Calculated properties

1. monoclinic InGa₃Al₂N₆ (No. 5), (100) facet, 4.8 Å thick film: HSE E_surf 2.13 J m⁻²
2. monoclinic Sr₂In₂Al (No. 12), (100) facet, 10.4 Å thick film: OFR2 (remark: doubtful: it includes the strain energy of another functional's geometry) E_surf 0.88 J m⁻²
3. orthorhombic BaLaSi₂ (No. 63), (100) facet, 9.1 Å thick film: r²SCAN E_surf 0.95 J m⁻²
4. orthorhombic Y₃Pt (No. 62), (001) facet, 16.1 Å thick film: GGA-PBEsol E_surf 1.28 J m⁻²
5. perovskite SrHfS3 (Pnma), (100) surface, 14.1 Å film: rVV10 (remark: doubtful: it includes the strain energy of another functional's geometry) E_surf 0.77 J m⁻²
6. cubic Zr₃Zn₂O (No. 213), (001) facet, 5.4 Å thick film: r²SCAN E_surf 1.81 J m⁻²
7. monoclinic MgHg₂Te₃ (No. 9), (010) facet, 20.6 Å thick film: r2SCAN+D3(BJ) E_surf 0.37 J m⁻²
8. orthorhombic V₃Mo (No. 63), (001) facet, 8.6 Å thick film: LDA (remark: doubtful: it includes the strain energy of another functional's geometry) E_surf 2.92 J m⁻²
9. AlAsO4 (Cmmm), (100) surface, 12.0 Å film: GGA-PBEsol E_surf 2.23 J m⁻²
10. monoclinic Hf₂CoSn (No. 11), (100) facet, 10.9 Å thick film: optB88-vdW (remark: doubtful: it includes the strain energy of another functional's geometry) E_surf 1.43 J m⁻²
11. tetragonal YPd₂Zn₄ (No. 136), (100) facet, 3.7 Å thick film: r2SCAN+D3(BJ)-ATM E_surf 1.61 J m⁻²
12. orthorhombic IrGe₄ (No. 68), (001) facet, 5.7 Å thick film: HSE (remark: doubtful: it includes the strain energy of another functional's geometry) E_surf 1.01 J m⁻²
13. hexagonal Ti₃AsSe₃ (No. 176), (0001) facet, 5.3 Å thick film: r²SCAN E_surf 0.90 J m⁻²
14. rhombohedral ScCrAs₂ (No. 166), (112̄0) facet, 5.6 Å thick film: mBEEF (remark: doubtful: it includes the strain energy of another functional's geometry) E_surf 1.31 J m⁻²
15. orthorhombic Ti₂MoGe₆ (No. 21), (001) facet, 20.1 Å thick film: GGA-PBEsol E_surf 1.71 J m⁻²
16. orthorhombic LaPtGe₂ (No. 63), (001) facet, 6.6 Å thick film: HISS (remark: doubtful: it includes the strain energy of another functional's geometry) E_surf 1.16 J m⁻²
17. hexagonal RhPdAs (No. 189), (101̄0) facet, 5.6 Å thick film: mBEEF (remark: doubtful: it includes the strain energy of another functional's geometry) E_surf 1.37 J m⁻²
18. ScV2 (I4/mmm), (110) surface, 11.2 Å film: MS-PBEl (remark: doubtful: it includes the strain energy of another functional's geometry) E_surf 2.05 J m⁻²
19. tetragonal CaAl₄ (No. 139), (100) facet, 4.3 Å thick film: GGA-PBEsol E_surf 0.97 J m⁻²
20. hexagonal IrCo (No. 187), (112̄0) facet, 5.3 Å thick film: GGA-PBEsol E_surf 3.19 J m⁻²
21. tetragonal SrPt₂GaAl (No. 119), (100) facet, 10.5 Å thick film: r2SCAN+SOC (remark: doubtful: it includes the strain energy of another functional's geometry) E_surf 1.14 J m⁻²
22. orthorhombic CaY₂Te₃ (No. 71), (010) facet, 12.2 Å thick film: PET-MAD-S 1.6 (machine-learned potential) E_surf 0.31 J m⁻²
23. tetragonal Hf₂Rh₂Au (No. 127), (101) facet, 10.3 Å thick film: HSE (remark: doubtful: it includes the strain energy of another functional's geometry) E_surf 1.85 J m⁻²
24. B-tantalum(V) oxide, (001) facet, 8.0 Å thick film: SG4 (remark: doubtful: it includes the strain energy of another functional's geometry) E_surf 1.55 J m⁻²